Simulation summary

When the XPS Ni 2p signal of LaNiIrO<sub>6</sub> (space group P312) (reference: NiAl, in space group 221) is calculated with r2SCAN, the binding energy below the valence band edge is 853.51 eV, the XPS binding energy shift is 0.71 eV and the final-state screening contribution to the chemical shift is -0.01 eV.
We ran r²SCAN+rVV10 on Ba<sub>2</sub>BiAs<sub>2</sub> (space group Immm) and found that its luminous transmittance of a 10 nm thick film is 37 %.